Calculated properties

We ran r2SCAN on tetragonal CaCu₄Al₈ [I4/mmm] and found that its E_f is -0.3 eV per atom. We ran r2SCAN on TaRuSi [Pnma] and found that its C_abs/V of a small sphere in water (400–700 nm) is 11 μm²/μm³ and its C_abs/V of a small sphere in water (700–1350 nm) is 3.6 μm²/μm³.